With r²SCAN, we obtain for ZnGaPS [R3m, No. 160] a formation energy of -0.73 eV per atom.
Calculations on Sb<sub>14</sub>Te<sub>13</sub>S<sub>8</sub> [R-3, No. 148] with r2SCAN+rVV10 yield a density of 5.76 g/cm³, an energy above competing phases of 23 meV/atom and a cohesive energy of 2.93 eV/atom.
With r²SCAN, we obtain for Ni<sub>2</sub>Ta<sub>9</sub>S<sub>6</sub> [P-62m, No. 189] a shear modulus of 66 GPa and a Young's modulus of 172 GPa.
Calculations on Fe5Ni4 [I4/mmm] with r²SCAN yield a shear modulus of 63 GPa and a Young's modulus of 171 GPa.
With r²SCAN, we obtain for Ra<sub>5</sub>YO<sub>6</sub> [C2/m, No. 12] a formation energy of -2.64 eV per atom.
Calculations on AuSc<sub>3</sub>O<sub>6</sub> [P-1, No. 2] with r2SCAN+rVV10 yield a density of 6.25 g/cm³, an energy above competing phases of 8 meV/atom and a cohesive energy of 6.33 eV/atom.
Calculations on zinc-blende InSb with r2SCAN+rVV10 (remark: without spin-orbit coupling) yield a calculated band gap of 0.11 eV. When it is measured, the band gap is 0.18 eV (cubic, 300 K).
Calculations on AsPO5 [P212121] with an optimally tuned hybrid (PBE-based) yield a tuned share of exact exchange at short range of 27.5 % and a spread of the Wannier function that it's tuned on of 0.83 Å².
With HSE06+D3, we obtain for Ag<sub>2</sub>HgSiTe<sub>4</sub> [I-42m, No. 121] a calculated least direct gap of 0.80 eV, a calculated band gap with spin-orbit coupling of 0.57 eV, a density of 6.63 g/cm³ and an energy above competing phases of 26 meV/atom.
Calculations on AcAlO3 [Pm-3m] with a search for surface states (r2SCAN) (remark: may differ on a face or cut of like energy) yield a calculated reach of empty surface states into the gap of 0.00 eV, a calculated reach of filled surface states into the gap of 0.12 eV and a calculated part of the gap that surface states fill of 0.12 eV.
Calculations on anti-rutile Ti<sub>2</sub>N (101) with GGA-PBEsol yield a work function of 3.08 eV.
Calculations on Sr<sub>4</sub>GaSb (102) [Pnma, No. 62] with r2SCAN+rVV10 yield a work function of 2.33 eV.
With r2SCAN+U, we obtain for CaV<sub>3</sub>O<sub>8</sub> [P2<sub>1</sub>/m, No. 11] a calculated least direct gap of 1.33 eV.
Calculations on LaSbOSe<sub>2</sub> [P2<sub>1</sub>/m, No. 11] with optB86b-vdW yield a volume of 24.4 Å³ per atom.
Calculations on CaMg<sub>4</sub>Au<sub>2</sub> (111) [P4<sub>2</sub>/mnm, No. 136] with r²SCAN yield a work function of 3.34 eV.
Calculations on ordered BaHf<sub>0.25</sub>Ti<sub>0.75</sub>O<sub>3</sub> (100) [I4mm, No. 107] with r2SCAN+rVV10 yield a surface energy of 1.71 J/m².